DFT results

With r2SCAN meta-GGA, we obtain for BaI2 (space group Fd-3m) a net magnetic moment of 0.00 μB per atom.